Compound; System; Functional; Remark; Result
oxygen vacancy near the Al₂SiO₅/GaN(0001) interface; 4.0 Å deep in amorphous Al₂SiO₅, from the Ga-face GaN(0001) interface (no. 1), at a site with bonds to 2 Al and 1 Si; HSE06; "one site in one model; one charge is only metastable; a nearby site is lower; a lower state of another sort isn't counted; includes a wider rearrangement of the stack; a lower structure may be missing; this method missed its lab check; includes rebonding"; "vertical trap level above EV of GaN, charge state +1 → +2 1.40 eV; Franck-Condon shift in the final state of the +1 → +2 charge transition 2.01 eV; ΔQ between the relaxed geometries of charge states +2 and +1 17.5 amu^½ Å"
Ga vacancy near the interface of SiO₂ on the polar faces of GaN; GaN (0001) Ga-face against SiO₂, interface 1, 0.6 Å into GaN, site bonded to 3 N + 1 O; HSE06; "one site in one model; a nearby site is lower; a lower state of another sort isn't counted; includes a wider rearrangement of the stack; this method missed its lab check"; "vertical trap level above EV of GaN, charge state -2 → -3 3.70 eV; Franck-Condon shift in the final state of the -2 → -3 charge transition 0.78 eV; vertical trap level above EV of GaN, charge state -3 → -2 2.22 eV; Franck-Condon shift in the final state of the -3 → -2 charge transition 0.70 eV; ΔQ between the relaxed geometries of charge states -2 and -3 2.3 amu^½ Å"
N3≡Si• dangling bond near the Si₃N₄/GaN(11̄00) interface; d_int = 4.5 Å (in a-Si₃N₄, from interface #1); HSE06; "one site in one model; one charge is only metastable; this method missed its lab check; includes rebonding"; "vertical trap level above EV of GaN, charge state 0 → +1 0.81 eV; Franck-Condon shift in the final state of the 0 → +1 charge transition 2.43 eV; ΔQ between the relaxed geometries of charge states +1 and 0 6.8 amu^½ Å"